First-principles data

DFT (r2SCAN) predicts that Ni<sub>Ir</sub> in RuIr<sub>3</sub> (space group P6<sub>3</sub>/mmc, hexagonal) (sublattice concentration 1/18) has a density of states within about 0.4 eV of the Fermi energy of 1.097 states/eV per atom. hybrid DFT (HSE06) predicts that Hf<sub>6</sub>CuZn<sub>5</sub> (space group C2/m, monoclinic) has a density of states within about 0.4 eV of the Fermi energy of 0.462 states/eV per atom. vdW-DF3-opt1 gives PdZrF6 (space group R-3) a density of states within about 0.4 eV of the Fermi energy of 0.612 states/eV per atom. HSE12 predicts that Au<sub>Ni</sub> (site 7 of 9) in Mn<sub>2</sub>Fe<sub>2</sub>Co<sub>3</sub>Ni<sub>9</sub> (space group Pmm2, orthorhombic) (x_Au = 11.1%) (remark: doubtful: the cell isn't fully relaxed) has a density of states within about 0.4 eV of the Fermi energy of 0.215 states/eV per atom, a spin polarization ratio near the Fermi energy of -10.20 %, a net μ<sub>spin</sub> per cell of 27.6 μ_B and a largest on-site spin moment of 4.188 μ_B. HISS predicts that N substituting for Te in Cu2AlTeSe2 (space group Cm) (1 in 6) has a density of states within about 0.4 eV of the Fermi energy of 0.453 states/eV per atom. HISS predicts that NiZn<sub>13</sub> (space group C2/m, monoclinic) has a density of states within about 0.4 eV of the Fermi energy of 0.177 states/eV per atom. DFT (r2SCAN) predicts that S<sub>Te</sub> (4-fold site) in V<sub>4</sub>AgTe<sub>8</sub> (space group I-4m2, tetragonal) (sublattice concentration 1/16) has a density of states within about 0.4 eV of the Fermi energy of 0.517 states/eV per atom, a spin polarization ratio near the Fermi energy of 43.87 %, a net μ<sub>spin</sub> per cell of 13.73 μ_B and a largest on-site spin moment of 1.928 μ_B. HISS predicts that LuPd4 (space group I4/m) has a density of states within about 0.4 eV of the Fermi energy of 0.264 states/eV per atom.